Computed values

KLiThS3 (Cmcm); r²SCAN+rVV10; energy separation between the two highest valence bands 0.00 eV
K₂PdP₂S₆ (Pnma); r²SCAN+rVV10; energy separation between the two highest valence bands 0.00 eV
HoErGeBr2 (P3m1); r²SCAN+rVV10; energy separation between the two highest valence bands 0.00 eV
CeNbN3 (P21/m); DFT (r2SCAN); energy separation between the two highest valence bands 0.28 eV
C₁₃H₁₁NO₄ (P1̄); r²SCAN+rVV10; energy separation between the two highest valence bands 0.12 eV
SrGeV₂O₈ (C2/m); DFT (r2SCAN); energy separation between the two highest valence bands 0.21 eV
Ca3OSe2 (C2/c); DFT (r2SCAN); energy separation between the two highest valence bands 0.00 eV
Cs₂Ca₂InCl₇ (I4/mmm); r²SCAN+rVV10; energy separation between the two highest valence bands 0.20 eV
C₆H₈N₂O (P2₁/c); r²SCAN+rVV10; energy separation between the two highest valence bands 0.00 eV
Li2AgCl3 (Fdd2); DFT (r2SCAN); energy separation between the two highest valence bands 0.00 eV
Ag₄Mo₅O₁₇ (P1̄); DFT (r2SCAN); energy separation between the two highest valence bands 0.00 eV
K2NaGaP2 (Ibam); r²SCAN+rVV10; energy separation between the two highest valence bands 0.02 eV
C₂H₃F₂NO (P2₁/c); r²SCAN+rVV10; energy separation between the two highest valence bands 0.00 eV
HP-caesium pentaborate; DFT (r2SCAN); energy separation between the two highest valence bands 0.00 eV
Cs₂PtI₄Br₂ (I4/mmm); r²SCAN+rVV10; energy separation between the two highest valence bands 0.41 eV
KNa₂PSe₄ (P4̄2₁c); r²SCAN+rVV10; energy separation between the two highest valence bands 0.07 eV